DFT results

According to HSE, a neutral O interstitial in KCu2TaSe4 in Pm (32-atom cell) has a calculated widest gap near the Fermi level of 2.436 eV and a calculated gap between filled and empty levels of 2.436 eV. At the HSE level, a (10-10) thin film of Ca2RhZn3 (roughly 9 angstroms thick, using the ordered phase's crystallographic axes) shows a density of states within about 0.2 eV of the Fermi level of 0.434 states/eV per atom. According to r²SCAN, the (001) monoclinic Y3Cu4Si2 surface in C2/m (23.0 Å thick film) (remark: doubtful: the cells may differ in a second way, such as a distortion that only some of them made, so their differences needn't come from the stated change) has a surface energy of 1.3 J/m2. At the GGA-PBEsol level, Pt substituting for Ir (next to 6 Ir, 4 Mg and 4 Zr) in MgZr2Ir3 in P4/mmm (1 in 12) shows a density of states within about 0.4 eV of the Fermi level of 0.535 states/eV per atom. According to r²SCAN, a neutral Cr vacancy (site 3 of 3) in TlCr5S8 in C2/m (28-atom cell) (remark: not the ground state) has a calculated widest gap near the Fermi level of 0.545 eV and a calculated gap between filled and empty levels of 0.000 eV. At the PET-OMat-S (machine-learned potential) level, Ni substituting for Fe in Sc2FeCo3 in R-3m (1 in 4) shows a substitution energy of -0.2 eV. At the HSE level, tetragonal LiSr4TaNb2O12 in I4/mmm shows a calculated band gap of 4.1 eV. At the r²SCAN level, the neutral Va_Fe defect in trigonal Ba3Fe2BiO9 in P-3m1 (30-atom simulation cell) shows a density of states within about 0.4 eV of the Fermi level of 0.286 states/eV per atom, a spin polarisation near the Fermi level of 25.93 %, a net spin moment of the cell of 10.03 μB and a largest spin moment on one atom of 3.380 μB. According to MS-PBEl, the Zn_Al defect (next to 12 Al) in cubic NiAl7 in Fm-3m (site fraction 1/28) has a density of states within about 0.4 eV of the Fermi level of 0.423 states/eV per atom. According to HSE, a (010) film of GaAl2N3 (about 14 Å thick ({110} on the underlying cubic axes), with B for the outermost Al) has a calculated band gap of 3.2 eV. At the GGA-PBEsol level, MgLaAgSi2 in I-4m2 shows a density of states within about 0.2 eV of the Fermi level of 0.476 states/eV per atom, a shear modulus (Hill average) of 46.33 GPa, a Young's modulus (Hill average) of 117.6 GPa, an elastic constant C11 of 147.5 GPa, an elastic constant C12 of 46.10 GPa and an elastic constant C13 of 62.27 GPa. According to SOGGA, the Cu_Pd defect (next to 4 In, 6 Pd and 4 Zn) in tetragonal Pd3ZnIn2 in P4/mmm (site fraction 1/12) has a density of states within about 0.4 eV of the Fermi level of 0.363 states/eV per atom. At the HSE level, the Sr_Ba defect in orthorhombic BaYAgTe3 in Cmcm (site fraction 1/6) shows a substitution energy of 0.5 eV. According to r²SCAN+SOC, the (11-20) hexagonal Ti4BiN2S surface in P-6m2 (8.0 Å thick film) has a density of states within about 0.2 eV of the Fermi level of 0.603 states/eV per atom. According to vdW-DF3-opt1, the (100) orthorhombic CuBiS2 surface in Fdd2 (9.5 Å thick film) has an electron affinity of 3.9 eV. At the r²SCAN level, the (10-10) surface of YZn2Ga in P63/mmc (7.4 Å film) shows a work function of 3.0 eV. At the PET-MAD-S 1.6 (machine-learned potential) level, the Si_Ga defect in tetragonal LiCuGa2Se4 in I-42m (site fraction 1/10) shows a substitution energy of 1.3 eV. At the OFR2 level, the neutral Va_Se defect (site 2 of 4) in triclinic Pb7SnSe8 in P-1 (pure-element reservoirs, 32-atom supercell) (remark: doubtful: it includes the strain energy of another functional's geometry) shows a formation energy of 2.4 eV. According to LDA, the Ir_Si defect in chalcopyrite ZnSiP2 (site fraction 1/10) (remark: doubtful: the moment doesn't fit the electron count, so bands are partly filled on this k-mesh) has a net spin moment of the cell of 0.775 μB and a largest spin moment on one atom of 0.221 μB. According to r²SCAN, rhombohedral K3MoO3F3 in R3 has a formation energy of -2.7 eV/atom. According to GGA-PBEsol, rhombohedral FrRhF6 in R-3 has a formation energy of -1.9 eV/atom. At the SOGGA level, the neutral Ni_Sb defect in tetragonal Sr3Ni4Sb4 in I-42m (33-atom simulation cell) shows a density of states within about 0.4 eV of the Fermi level of 0.820 states/eV per atom. According to OFR2, a neutral Sc-on-In antisite in Sc4Pd2AgIn in R-3m (32-atom cell, from the pure elements) (remark: doubtful: it includes the strain energy of another functional's geometry) has a formation energy of 1.7 eV. At the HSE level, the neutral Va_N defect (site 1 of 6) in trigonal InAl5N6 in P3m1 (48-atom simulation cell) (remark: doubtful) shows a calculated widest gap near the Fermi level of 2.123 eV and a net spin moment of the cell of 1 μB. According to GGA-PBEsol, NaCdAs in F-43m (remark: without LO-TO splitting) has a highest zone-center phonon frequency of 206 cm-1. According to GGA-PBEsol, Bi3SbV4O16 in P2 (remark: doubtful: the cell and its end members may not have kept one structure) has an energy of mixing from BiVO4 and SbVO4 in the Pbcn structure of 0.685 meV/atom. According to GGA-PBEsol, the Ag_Cu defect in hexagonal BaCuSn in P-6m2 (site fraction 1/8) has a density of states within about 0.4 eV of the Fermi level of 0.738 states/eV per atom. At the HSE12s level, the Cd_Ga defect in tetragonal BaZn3Ga4 in P4/mmm (site fraction 1/16) shows a density of states within about 0.4 eV of the Fermi level of 0.349 states/eV per atom. According to GGA-PBEsol, the (110) tetragonal La5Ag3 surface in P4/mmm (10.6 Å thick film) has a surface energy of 0.9 J/m2. At the r²SCAN level, a neutral O interstitial in Sr2Zn4GeSi3 in P-4m2 (30-atom cell) shows a density of states within about 0.4 eV of the Fermi level of 0.177 states/eV per atom. At the vdW-DF2 level, the Sn_Si defect (next to 2 Fe and 7 Zr) in orthorhombic Zr3Fe2Si3 in Cmcm (site fraction 1/18) (remark: doubtful: it includes the strain energy of another functional's geometry) shows a substitution energy of 1.3 eV. At the PBEsol+DMFT level, the (110) surface of Ti3Se4 in C2/m (10.0 Å film) shows a largest lasting moment of a d shell in the paramagnet of 0.465 μB, a largest instantaneous moment of a d shell of 1.624 μB and a mass enhancement of the quasiparticles of 1.421.